Calculated properties

compound	system	theory	remark	result
aqueous oxidation of the Si-As bond of SiH2(OH)-AsH2 (a cluster model of arsenic-doped silicon) by H2O2	3 extra explicit H2O, [etchant] = 1 M, multistep oxidation, not the lowest path found	r2SCAN-D4/SMD//B3LYP-D4	this method missed its lab check	Gibbs energy barrier at 25 °C (largest rise from the reactants or any minimum reached first) 65.4 kJ/mol
aqueous Ga(OH)₂(H₂O)-NHGa(OH)₂(H₂O) + OH⁻ reaction (Ga–N cleavage, GaN cluster model)	3 additional explicit water molecules, 1 M etchant, hydrolysis	r2SCAN-D4/SMD//B3LYP-D4	this method missed its lab check; the metal has fewer neighbors than in many solids, so may react far more easily than its film; the metal may hold too few waters; ωB97M-V's barriers on metals are below measured ones; forms with a further bridge, which can be much lower, were left out	Gibbs energy barrier at 25 °C (largest rise from the reactants or any minimum reached first) 60.4 kJ/mol; log10 of the Eyring rate per bond in s⁻¹ (25 °C, 1 mol/L of etchant) 2.2